Computed values

1. WCl5 adsorbed on fluorinated β-Ga2O3(010), with 2.9 terminal F and 8.7 bridging F per nm², coverage 0.73 per nm², reacted: split into WCl4 (on F and Ga) and Cl (on Ga), 1 W-Cl bond opened: rev-vdW-DF2//r²SCAN+rVV10 (remark: not checked against measurements; the surface is metastable, as it has a lower form; other products may be lower) reactive adsorption energy from the gas (negative if exothermic) -2.09 eV
2. six-coordinated surface site of ScF$_3$(100), ligand transfer F* + Hacac → acac* + HF, which hands acac to a top Sc atom (originally bonded to 6 F), 1.62 nm² cell: RPBE//r²SCAN+rVV10 (remark: not checked against measurements) adsorption energy before reaction (negative if bound) -0.73 eV, ΔE$_{rxn}$ (separated reactants → separated products) -0.14 eV, energy of reaction from the isolated reactants to the adsorbed products, without desorption 0.06 eV, reaction energy of the product desorption step -0.20 eV
3. amorphous In-Ga-Zn oxide (In:Ga:Zn = 2:2:1), O atom (neighbours Ga at 1.97 Å (which has 5 O), In at 2.17 Å (5 O), In at 2.32 Å (5 O), In at 2.33 Å (5 O)), defect-free, quenched sample 6, 1 eV broadening, energy scale calibrated to ZnO's measured peak: LAK with a full core hole on r²SCAN geometries (remark: not checked against measurements; a learned potential made the glass) O K-edge absorption cross section at the 1st of 3 peaks 1.07 Mb, O K-edge XAS peak cross-section (peak 2 of 3) 0.76 Mb, O K-edge absorption cross section at the 3rd of 3 peaks 0.76 Mb
4. elemental silicon (Si), substitutional Ag, charge +1, spin 1, about Cs symmetry, nucleus: Si with 4 Si at 2.35 to 2.36 Å, 3.75 Å from the atom with the most spin, mean of 2 alike: r²SCAN on HSE06 geometries (remark: the ground state is unsure; the isotropic part lacks core polarization) Si-29 contact hyperfine constant -11.5 MHz, ²⁹Si anisotropic HFCC A$_{aniso}$ (A∥ = A$_{iso}$ + 2A_aniso) -2.47 MHz
5. amorphous InGaZnO4 with 6.9 OH per nm², band of the O-H stretch of hydrogen-bonded OH bonded to In and Zn (one mode per cell) at the reacting site before the step O-H* + AlMe3 → O-AlMe2* + CH4, 1.2 nm² cell: rev-vdW-DF2 (remark: not checked against measurements; one small patch, and a learned potential made the glass) IR intensity per cell from the dynamic dipole normal to the surface 8.1 km/mol
6. first transition state in the aqueous oxidation of the Si-Si bond of SiF3-SiH3 (a cluster model of silicon) by H2O2 with HCl, 3 further explicit waters, etchant at 1 mol/L, its parts already together, multistep oxidation; at this point: Si-O forms and H transfer: ωB97M-V/SMD//B3LYP-D4 Wiberg bond order between the central Si and the leaving Si 0.91, IAO partial charge of the central Si 1.64 e, IAO charge on the leaving Si 0.32 e, Si-O WBO (bond being formed) 0.37
7. rutile titanium(IV) oxide, Ti-site Cr, net spin 2 μB at charge 0 and 3 μB at charge -1: HSE06 hybrid DFT (remark: depends on the cell's size; such values missed their lab check) Franck–Condon relaxation energy in charge state 0 after a vertical transition from charge state -1 0.91 eV, Huang–Rhys factor for lattice relaxation after the charge-state change -1 → 0, evaluated in charge state 0 30, effective phonon energy at charge 0, 0/-1 configuration coordinate 24 meV, Franck–Condon relaxation energy in charge state -1 after a vertical transition from charge state 0 1.16 eV, Huang–Rhys factor for lattice relaxation after the charge-state change 0 → -1, evaluated in charge state -1 40, effective phonon energy at charge -1, 0/-1 configuration coordinate 24 meV
8. F-covered GaAs(110) at a coverage of 17.7 F atoms/nm², starting from the clean surface, 1.35 nm² cell: r²SCAN+rVV10 (remark: a rebuilt layer, which a real surface needn't reach) mean net Bader charge on added F coordinated to 2 Ga and lying more than 0.6 Å below at least one of them -0.76 e, mean F–Ga bond distance for added F coordinated to 2 Ga and lying more than 0.6 Å below at least one of them 1.942 Å
9. intermediate in the aqueous cleavage of the Ge-Ge bond of GeH(GeH3)2-GeH3 (a cluster model of germanium) by HF with H3O⁺, 3 further explicit waters, etchant at 1 mol/L, its parts already together, dissociative path; at this point: with the bond broken and nothing in its place: B3LYP-D4/C-PCM internuclear distance of the scissile Ge–Ge bond to the leaving group 3.156 Å
10. lanthanum-doped wurtzite Zn$_{0.67}$Mg$_{0.33}$O (12.5% of the cation sites) with 6.25% compensating cation vacancies, stress-free, one quasi-random Zn23Mg16La6O48 cell: r²SCAN+rVV10 mean internal coordinate u 0.4105
11. hydroxylated monoclinic HfO2(-111), with 2.3 terminal OH and 2.3 bridging OH per nm², C atom (bonded to H, O and 2 C; one of 4 alike) of intact adsorbed Ti(OiPr)4, coverage 0.57 per nm²: PBEsol ΔSCF on r²SCAN+rVV10 geometries (remark: not checked against measurements) core-level C 1s binding-energy shift (relative to C bonded to H, O and 2 C in gaseous Ti(OiPr)4) -0.56 eV
12. splitting of Rh(CH$_2$CHCH$_2$)(CO)$_2$* into Rh(CH$_2$CCH$_2$)(CO)$_2$* and H* on Si-terminated RhSi(011) in the MnP structure type, indexed with b < a < c, precovered by 12.6 Si per square nanometre, 1.58 nm² cell: r²SCAN+rVV10//rev-vdW-DF2 (remark: the same calculation in rev-vdW-DF2 missed its lab check on clean surfaces' barriers; the barrier may be too high, as the path starts above the reactants' lowest state; the search may have missed a lower arrangement of the layer) saddle-point energy with respect to the gaseous reactant -0.13 eV, change in transition-state energy from the clean surface, with both energies relative to the gas 1.06 eV
13. the gas-phase dissociation CrO2(OEt)2 → CrO2(OEt) + OEt: PBE0-D3(BJ)//ωB97X-D3(BJ) (remark: not checked against measurements; the double hybrid and the other functionals disagree; a structure keeps a stray imaginary mode) bond dissociation energy (BDE) at 0 K 2.83 eV
14. ordered Mg$_{0.5}$Zn$_{0.5}$O [Pmc2$_1$], Zn-site Li, an ordered alloy: r²SCAN with HSE06 band edges + a polaron self-interaction correction (remark: this method missed its lab check on levels) E$_{ZPL}$ (electron capture, initial charge 0) 2.70 eV, d$_{FC}$ (electron capture, initial charge state 0) 0.83 eV, average phonon energy ⟨ħω⟩ for electron trapping at a defect of charge 0 56 meV, lower-bound Huang-Rhys factor for capture of an electron by the defect with charge 0 14.8, classical electron capture barrier for charge state 0 1.05 eV, spectral width of the emission at T = 300 K (e⁻ capture, initial q = 0) 0.57 eV
15. amorphous SiO$_2$ with 4.1 F/nm², ligand transfer F* + Ga(CH3)3 → CH3* + GaF(CH3)2, which hands CH3 to a top Si atom (originally bonded to 3 O and 1 F), 1.45 nm² cell: r²SCAN+rVV10 (remark: this method missed its lab check on barriers; one patch of a glass that a learned potential made; the surface is metastable, as it has a lower form) activation energy from the adsorbed state 1.33 eV, energy of the TS referenced to the separated reactants 0.71 eV, reverse activation barrier relative to the adsorbed products 1.26 eV, overall barrier including desorption (largest rise from any state to a later one) 1.33 eV
16. amorphous organosilicate dielectric (SiCOH) averaging 0.33 methyl groups per silicon atom (simulated as Si$_{30}$C$_{10}$O$_{55}$H$_{30}$), reaction Si-O + HBr → Si-Br + H-O of one molecule with one Si-O bond, mean over 3 typical bonds: r²SCAN on r²SCAN+rVV10 geometries (remark: the same calculation in r2SCAN+rVV10 missed its lab check on reaction energies; the glass is a bond-switching model; at some sites the attacked bond doesn't fully break) ΔE$_{rxn}$ (vs. free molecule + empty glass, negative = favourable) 1.49 eV
17. vitreous In$_2$O$_3$, reaction In-O + H2 → In-H + H-O of one molecule with one In-O bond, at one 2.24 Å bond picked as typical, with the attacked In bonded to 6 O, and the leaving O to 4 In at angles of 97°, 99° and 111° to the bond: r²SCAN+rVV10 (remark: barely checked against measurements; a learned potential made the glass; probably about 0.2 eV too low, to judge by coupled cluster on molecules; the search is unsure in glasses with a metal; reducing the cations instead may be far more favourable) transition state energy E$_{TS}$ (referenced to the free gas and pristine glass) 1.77 eV, activation energy relative to the molecule's lowest-energy state next to the bond 0.38 eV
18. cleavage of Si(SiH$_3$)$_2$(OH)-H at the Si-H bond by HF$_2$⁻ in the presence of NH$_4$⁺ in aqueous solution, as a model of silicon, 3 further explicit waters, etchant at 1 mol/L, its parts already together, associative path: ωB97M-V/SMD//B3LYP-D4 (remark: this method missed its lab check) largest free energy barrier at 25 °C measured from the reactants or any preceding minimum 72.3 kJ mol⁻¹, decadic logarithm of the Eyring–Polanyi rate per bond in s⁻¹ at 25 °C with the pre-formed etchant complex at 1 mol dm⁻³ 0.1
19. elemental tantalum (Ta) [P4$_2$/mnm], silver impurity atoms dissolved: optB86b-vdW on r²SCAN geometries (remark: the same calculation in r2SCAN missed its lab check; this route is in doubt) activation energy for interstitial diffusion at equilibrium, referenced to the most stable site 4.52 eV
20. copper (Cu) [Fm$\bar{3}$m], cleavage along a (100) plane doped with Pd at Cu sites, 3.92 Pd per nm² or 1 per 4 primitive cells of the plane, neutral cell, cut between atomic planes 1.79 Å apart: PBEsol on rescaled r²SCAN geometries (remark: the same calculation in r2SCAN missed its lab check) change in relaxed cleavage energy per palladium atom (energy of segregation from the crystal to the cleaved surface, negative means embrittlement) -0.03 eV, change in relaxed work of separation ΔW$_{sep}$/W$_{sep}$,0 relative to the pure crystal -0.6 %
21. cubic BN (F-43m) with a 1.56% Sn fraction on the B sublattice (1.3×10²¹ cm⁻³), periodic array of neutral dopants, at the undoped r2SCAN lattice, no spin-orbit coupling: r2SCAN meta-GGA (remark: not checked against measurements) VBM energy of the doped crystal relative to the pristine VBM, after alignment at the host cores -0.019 eV, retained spectral weight at the valence band maximum (VBM) 96 %, percentage contribution of tin to the valence band maximum (VBM) 1.0 %, CBM shift upon doping, with host-core alignment -0.109 eV, CBM spectral weight 98 %, Sn contribution to the conduction band minimum 7.7 %
22. a-InGaZnO (In:Ga:Zn = 1:2:1), Zn atom (bonded to 4 O; 3.85 Å from the defect) at interstitial H (charge -1; as H on metal; nearest metals Ga at 1.5 Å, Ga at 2.6 Å, Ga at 2.8 Å, Ga at 3.4 Å and Zn at 3.4 Å): r2SCAN meta-GGA (remark: such values missed their lab check; a learned potential made the glass; usually not the lowest form at this charge; includes a lasting rearrangement of the glass) electric quadrupole interaction constant C_Q(⁶⁷Zn) 35.1 MHz, quadrupolar asymmetry 0.14
23. the reaction Rh(acac)(CO)2* → Rh(acac)(CO)* + CO* on Rh(211) precovered with 7.9 O per nm², 1.78 nm² cell, acac: acetylacetonate: harmonic transition-state theory on r²SCAN+rVV10//rev-vdW-DF2 (remark: the same calculation in rev-vdW-DF2 missed its lab check on clean surfaces' barriers; the slab's lower magnetic state isn't used; may be too fast, as any rise to the separated fragments isn't counted) log10 of the reactive sticking probability at 300 °C, assuming no blocking by the layer 0.0
24. reaction H2* + F* → HF* + H* on Al-terminated D023-ZrAl3(110): RPBE//rev-vdW-DF2 (remark: no saddle was found on the path) maximum energy along the proposed reaction path, relative to the separately adsorbed reactants 1.53 eV